DFT results

formula; symmetry; system; measured; functional; remark; result
ScAlN2; P4/mmm; -1% biaxial strain in the (001) plane; -; GGA-PBE; without LO-TO splitting; highest Γ-point phonon frequency 609 1/cm
Heusler Co2FeGe; -; -; saturation moment per atom 1.39 μB (at 4.2 or 5 K); r²SCAN; -; net magnetization 1.50 μB per atom